hexagonal diamond Sn in P63/mmc, (0001) surface, 15.1 Å film, hydrogen-capped; DFT (LDA); DOS within ~0.2 eV of EF 0.026 states/eV per atom; γ (relative to bulk and molecular H2) 0.355 J/m²
tetragonal TaCo2Al in P4/mmm, (110) surface, 9.8 Å film; DFT-PBEsol; DOS within ~0.2 eV of EF 0.922 states/eV per atom
FeB-type TiSi in Pnma, (001) surface, 10.0 Å film; DFT (LDA); DOS within ~0.2 eV of EF 0.883 states/eV per atom
orthorhombic Ni2GeSi in Pmc21; DFT-PBE; DOS within ~0.2 eV of EF 0.303 states/eV per atom
γ-TiCu in P4/nmm, (100) surface, 6.2 Å film; DFT-PBEsol; DOS within ~0.2 eV of EF 1.107 states/eV per atom
rhombohedral Al2PAs in R-3m; DFT (r2SCAN); DOS within ~0.2 eV of EF 0.283 states/eV per atom; average vF 7.066 10⁵ m/s
monoclinic Nb5VN3 in Cm, (010) surface, 13.7 Å film; DFT-PBE; DOS within ~0.2 eV of EF 0.699 states/eV per atom
monoclinic MoReS4 in Pm; r²SCAN+rVV10; DOS within ~0.2 eV of EF 0.449 states/eV per atom
Hf5ZrN6 in C2/m, (100) surface, 9.7 Å film; DFT-PBEsol; DOS within ~0.2 eV of EF 0.363 states/eV per atom
orthorhombic Ba3Al2Si2 in Immm, (010) surface, 7.5 Å film; DFT-PBEsol; DOS within ~0.2 eV of EF 0.760 states/eV per atom
Ag, film with its surfaces parallel to the (111) planes, about 10 Å thick, with Sn for the outermost Ag; DFT-PBEsol (remark: doubtful); DOS within ~0.2 eV of EF 0.479 states/eV per atom
BaSi, (001) film, about 10 Å thick, with Ca for the outermost Ba; DFT-PBEsol; DOS within ~0.2 eV of EF 0.743 states/eV per atom
dhcp Pd; DFT-PBEsol; DOS within ~0.2 eV of EF 2.181 states/eV per atom; average vF 2.292 10⁵ m/s
CoCuAl3 in P3m1, (11-20) surface, 6.1 Å film; DFT (LDA); DOS within ~0.2 eV of EF 0.548 states/eV per atom
NiFe in P-6m2, (11-20) surface, 3.7 Å film; DFT-PBE; DOS within ~0.2 eV of EF 1.323 states/eV per atom; electron spin polarization in an energy window around EF -72.97 %; largest atomic spin magnetic moment 3.135 μ_B
orthorhombic CaAg in Cmcm, (001) surface, 7.0 Å film; DFT-PBE; DOS within ~0.2 eV of EF 0.555 states/eV per atom
rhombohedral ZrNb3C4 in R-3m, (11-20) surface, 6.4 Å film; DFT-PBE; DOS within ~0.2 eV of EF 0.414 states/eV per atom
orthorhombic NiSi in Pmmn, (001) surface, 9.4 Å film; DFT (r2SCAN); DOS within ~0.2 eV of EF 0.415 states/eV per atom
AlPb in C2/m, (100) surface, 15.8 Å film; DFT-PBEsol; DOS within ~0.2 eV of EF 0.492 states/eV per atom
PtAu in R-3m, (11-20) surface, 5.6 Å film; DFT-PBEsol; DOS within ~0.2 eV of EF 1.018 states/eV per atom
monoclinic HfTiSi2 in P21/m; WC; DOS within ~0.2 eV of EF 0.287 states/eV per atom
monoclinic HfZr2VSe8 in C2/m, 2D sheet, 2 layers; PBE+D3(BJ) (remark: doubtful); DOS within ~0.2 eV of EF 0.418 states/eV per atom; largest atomic spin magnetic moment 1.213 μ_B
WSi2, film with its surfaces parallel to the (001) planes, about 8 Å thick; DFT-PBE; DOS within ~0.2 eV of EF 0.620 states/eV per atom
monoclinic CoNiGeSi in P21, (100) surface, 9.1 Å film; r²SCAN+rVV10; DOS within ~0.2 eV of EF 0.521 states/eV per atom